First-principles data

crystal	system	theory	remark	log10(r_net / s⁻¹) per site at 150 °C, competing reactions neglected	log10(r_net / s⁻¹) per site at 250 °C, competing reactions neglected	log10(r_net / s⁻¹) per site at 350 °C, competing reactions neglected
amorphous SiO2 surface bearing 4.1 OH groups per nm²	reaction [C4H6O2]H* + RuO4 → [C4H6O2]ORuO2(OH)* at a full inhibitor layer of butanoic acid (bound by nPrCOOH + OH* → C4H7O2* + H2O; 3.4 per nm²), less one molecule per cell,, A = 1.45 nm², P = 10 Pa	transition-state theory on rev-vdW-DF2//r²SCAN+rVV10	not checked against measurements; one patch of a glass that a learned potential made; the slab has a lower form; with estimated vibrations	-7.1	-6.6	-7.4